DFT results

compound; symmetry; system; theory; remark; result
SrMn2P2; I4/mmm; at 300 K; r²SCAN; -; "κ_ph 5.3 W m-1 K-1; isotope-pure lattice thermal conductivity (LTC) 5.3 W m-1 K-1; lattice thermal conductivity including grain-boundary scattering (100 nm grains) 3.9 W m-1 K-1; thermal diffusivity of the lattice 2.7 mm²/s; volumetric heat capacity at constant volume 1.93 MJ/(m³ K); heat-capacity-weighted anharmonic linewidth (% of frequency) 1.2"
CsPO2N2H4; P4_32_12, #96; -; r²SCAN; signs depend on the cell's orientation; piezoelectric modulus d14 -2.7 pC/N